Calculations on neutral Vac_{Au} (next to 12 Au) in cubic Au7Ag (space group Fm-3m) (silver-rich, 32 atoms/cell) with PET-OMAD-S (machine-learned potential) yield a formation energy of 0.58 eV.

With MACE-MPA-0 (machine-learned potential), we obtain for a neutral Ta interstitial in PdTaNbS6 (space group Cm) (27-atom cell, from the pure elements) (remark: doubtful: it includes the strain energy of another functional's geometry) a formation energy of -0.97 eV.

With PET-MAD-S 1.6 (machine-learned potential), we obtain for neutral Vac_{Se} (site 2 of 2) in trigonal Cd4SSe2Te (space group P3m1) (vs. pure elements, 32 atoms/cell) (remark: doubtful) a formation energy of 3.00 eV.

Calculations on neutral Vac_{As} (site 4 of 4) in trigonal ordered Ga0.75Al0.25As (space group P3m1) (vs. pure elements, 32 atoms/cell) with LDA (remark: doubtful: it includes the strain energy of another functional's geometry) yield a formation energy of 3.19 eV.

With PBE, we obtain for a neutral N interstitial in YIr2Si2 (space group I4/mmm) (25-atom cell, from the pure elements) (remark: doubtful: it includes the strain energy of another functional's geometry) a formation energy of 0.03 eV.

With SevenNet-0 (machine-learned potential), we obtain for neutral Vac_{Te} (site 4 of 4) in monoclinic Mo2SSeTe2 (space group Cm) (vs. pure elements, 24 atoms/cell) (remark: doubtful: it includes the strain energy of another functional's geometry) a formation energy of 2.21 eV.

Calculations on a neutral Cu interstitial in rock-salt RbH (space group Fm-3m) (32-atom cell, H-rich) with PET-OMat-S (machine-learned potential) yield a formation energy of 1.33 eV.

Calculations on neutral Vac_{P} in monoclinic AlIn2PAs2 (space group Cm) (vs. pure elements, 30 atoms/cell) with PBEsol (remark: doubtful) yield a formation energy of 2.91 eV.